{"formula": "In2S3", "sg": "Fddd", "xc": "r2SCAN + SOC", "valence-band spin splitting [meV]": 0.00, "valence-band spin-splitting coefficient α [eV Å]": 0.00, "magnitude of the conduction-band spin splitting [meV]": 0.00, "coefficient α of the linear-in-k spin splitting in the conduction band [eV Å]": 0.00}
{"formula": "SnRbBr2F", "sg": "P21/m", "xc": "r2SCAN + SOC", "valence-band spin splitting [meV]": 0.00, "valence-band spin-splitting coefficient α [eV Å]": 0.00, "magnitude of the conduction-band spin splitting [meV]": 0.00, "coefficient α of the linear-in-k spin splitting in the conduction band [eV Å]": 0.00}
{"formula": "C8H4KNO2", "sg": "P21/c", "xc": "r2SCAN + SOC", "valence-band spin splitting [meV]": 0.00, "valence-band spin-splitting coefficient α [eV Å]": 0.00, "magnitude of the conduction-band spin splitting [meV]": 0.00, "coefficient α of the linear-in-k spin splitting in the conduction band [eV Å]": 0.00}
{"formula": "C18H20N2O4S2", "sg": "P-1", "xc": "r2SCAN + SOC", "valence-band spin splitting [meV]": 0.00, "valence-band spin-splitting coefficient α [eV Å]": 0.00, "magnitude of the conduction-band spin splitting [meV]": 0.00, "coefficient α of the linear-in-k spin splitting in the conduction band [eV Å]": 0.00}
{"formula": "C12H10Br3N3O2", "sg": "P-1", "xc": "r2SCAN + SOC", "valence-band spin splitting [meV]": 0.00, "valence-band spin-splitting coefficient α [eV Å]": 0.00, "magnitude of the conduction-band spin splitting [meV]": 0.00, "coefficient α of the linear-in-k spin splitting in the conduction band [eV Å]": 0.00}
{"formula": "KCdAu3(CN)6", "sg": "P312", "xc": "r2SCAN + SOC", "valence-band spin splitting [meV]": 0.00, "magnitude of the conduction-band spin splitting [meV]": 0.00}
{"formula": "Y2CuInSe4", "sg": "Cmcm", "xc": "r2SCAN + SOC", "valence-band spin splitting [meV]": 0.00, "valence-band spin-splitting coefficient α [eV Å]": 0.00, "magnitude of the conduction-band spin splitting [meV]": 0.00, "coefficient α of the linear-in-k spin splitting in the conduction band [eV Å]": 0.00}
{"formula": "Sr3B2N4", "sg": "P212121", "xc": "r2SCAN + SOC", "valence-band spin splitting [meV]": 4, "magnitude of the conduction-band spin splitting [meV]": 0.00}
{"formula": "NpTlLi2O6", "sg": "R3", "xc": "r2SCAN + SOC", "valence-band spin splitting [meV]": 36, "valence-band spin-splitting coefficient α [eV Å]": 0.17, "magnitude of the conduction-band spin splitting [meV]": 22, "coefficient α of the linear-in-k spin splitting in the conduction band [eV Å]": 0.09}
{"formula": "ThSrLi2Se4", "sg": "P2/m", "xc": "r2SCAN + SOC", "valence-band spin splitting [meV]": 0.00, "valence-band spin-splitting coefficient α [eV Å]": 0.00, "magnitude of the conduction-band spin splitting [meV]": 0.00, "coefficient α of the linear-in-k spin splitting in the conduction band [eV Å]": 0.00}
{"formula": "SnAgNaCl4", "sg": "Imma", "xc": "r2SCAN + SOC", "valence-band spin splitting [meV]": 0.00, "valence-band spin-splitting coefficient α [eV Å]": 0.00, "magnitude of the conduction-band spin splitting [meV]": 0.00, "coefficient α of the linear-in-k spin splitting in the conduction band [eV Å]": 0.00}
{"formula": "Tl2CdGeBr6", "sg": "R3", "xc": "r2SCAN + SOC", "valence-band spin splitting [meV]": 1, "magnitude of the conduction-band spin splitting [meV]": 0.00}
{"formula": "Al2ZrB28", "sg": "P1", "xc": "r2SCAN + SOC", "valence-band spin splitting [meV]": 0.00, "magnitude of the conduction-band spin splitting [meV]": 11}
{"formula": "C4H12AgNS5", "sg": "Cc", "xc": "r2SCAN + SOC", "valence-band spin splitting [meV]": 1, "magnitude of the conduction-band spin splitting [meV]": 3}
{"formula": "KCs3Te4", "sg": "Immm", "xc": "r2SCAN + SOC", "valence-band spin splitting [meV]": 0.00, "valence-band spin-splitting coefficient α [eV Å]": 0.00, "magnitude of the conduction-band spin splitting [meV]": 0.00, "coefficient α of the linear-in-k spin splitting in the conduction band [eV Å]": 0.00}
{"formula": "BaK6Br8", "sg": "Fm-3m", "xc": "r2SCAN + SOC", "valence-band spin splitting [meV]": 0.00, "valence-band spin-splitting coefficient α [eV Å]": 0.00, "magnitude of the conduction-band spin splitting [meV]": 0.00, "coefficient α of the linear-in-k spin splitting in the conduction band [eV Å]": 0.00}
{"formula": "In3CdNa3Br8", "sg": "R-3m", "xc": "r2SCAN + SOC", "valence-band spin splitting [meV]": 0.00, "valence-band spin-splitting coefficient α [eV Å]": 0.00, "magnitude of the conduction-band spin splitting [meV]": 0.00, "coefficient α of the linear-in-k spin splitting in the conduction band [eV Å]": 0.00}
{"formula": "GaMg2BiO6", "sg": "R3", "xc": "r2SCAN + SOC", "valence-band spin splitting [meV]": 11, "magnitude of the conduction-band spin splitting [meV]": 0.00}
{"formula": "YPaGe2O8", "sg": "I-4m2", "xc": "r2SCAN + SOC", "valence-band spin splitting [meV]": 0.00, "magnitude of the conduction-band spin splitting [meV]": 42}
{"formula": "TaLaSr2O6", "sg": "C2/m", "xc": "r2SCAN + SOC", "valence-band spin splitting [meV]": 0.00, "valence-band spin-splitting coefficient α [eV Å]": 0.00, "magnitude of the conduction-band spin splitting [meV]": 0.00, "coefficient α of the linear-in-k spin splitting in the conduction band [eV Å]": 0.00}
{"formula": "C10H8N2O2", "sg": "C2/c", "xc": "r2SCAN + SOC", "valence-band spin splitting [meV]": 0.00, "valence-band spin-splitting coefficient α [eV Å]": 0.00, "magnitude of the conduction-band spin splitting [meV]": 0.00, "coefficient α of the linear-in-k spin splitting in the conduction band [eV Å]": 0.00}
{"formula": "Ca3C3Te", "sg": "P-6m2", "xc": "r2SCAN + SOC", "valence-band spin splitting [meV]": 0.00, "magnitude of the conduction-band spin splitting [meV]": 0.00}
{"formula": "BiInS2", "sg": "R3m", "xc": "r2SCAN + SOC", "valence-band spin splitting [meV]": 200, "valence-band spin-splitting coefficient α [eV Å]": 1.2, "magnitude of the conduction-band spin splitting [meV]": 430, "coefficient α of the linear-in-k spin splitting in the conduction band [eV Å]": 2.6}
{"formula": "CuS3I", "sg": "P1", "xc": "r2SCAN + SOC", "valence-band spin splitting [meV]": 44, "valence-band spin-splitting coefficient α [eV Å]": 0.19, "magnitude of the conduction-band spin splitting [meV]": 15}
{"formula": "Sr7H12Br2", "sg": "P-6", "xc": "r2SCAN + SOC", "valence-band spin splitting [meV]": 0.00, "magnitude of the conduction-band spin splitting [meV]": 17}
{"formula": "CuNa2Cs3As2", "sg": "P63/mmc", "xc": "r2SCAN + SOC", "valence-band spin splitting [meV]": 0.00, "valence-band spin-splitting coefficient α [eV Å]": 0.00, "magnitude of the conduction-band spin splitting [meV]": 0.00, "coefficient α of the linear-in-k spin splitting in the conduction band [eV Å]": 0.00}
{"formula": "LaNa3S3", "sg": "R-3", "xc": "r2SCAN + SOC", "valence-band spin splitting [meV]": 0.00, "valence-band spin-splitting coefficient α [eV Å]": 0.00, "magnitude of the conduction-band spin splitting [meV]": 0.00, "coefficient α of the linear-in-k spin splitting in the conduction band [eV Å]": 0.00}
{"formula": "PbBiO(AsO4)", "sg": "C2/m", "xc": "r2SCAN + SOC", "valence-band spin splitting [meV]": 0.00, "valence-band spin-splitting coefficient α [eV Å]": 0.00, "magnitude of the conduction-band spin splitting [meV]": 0.00, "coefficient α of the linear-in-k spin splitting in the conduction band [eV Å]": 0.00}
{"formula": "C3H6CdO6", "sg": "C2/c", "xc": "r2SCAN + SOC", "valence-band spin splitting [meV]": 0.00, "valence-band spin-splitting coefficient α [eV Å]": 0.00, "magnitude of the conduction-band spin splitting [meV]": 0.00, "coefficient α of the linear-in-k spin splitting in the conduction band [eV Å]": 0.00}
{"formula": "AlScN2", "sg": "Pmc21", "xc": "r2SCAN + SOC", "valence-band spin splitting [meV]": 0.00, "magnitude of the conduction-band spin splitting [meV]": 0.00}
{"formula": "SrCCl", "sg": "C2/m", "xc": "r2SCAN + SOC", "valence-band spin splitting [meV]": 0.00, "valence-band spin-splitting coefficient α [eV Å]": 0.00, "magnitude of the conduction-band spin splitting [meV]": 0.00, "coefficient α of the linear-in-k spin splitting in the conduction band [eV Å]": 0.00}
{"formula": "CsNaS", "sg": "P4/nmm", "xc": "r2SCAN + SOC", "valence-band spin splitting [meV]": 0.00, "valence-band spin-splitting coefficient α [eV Å]": 0.00, "magnitude of the conduction-band spin splitting [meV]": 0.00, "coefficient α of the linear-in-k spin splitting in the conduction band [eV Å]": 0.00}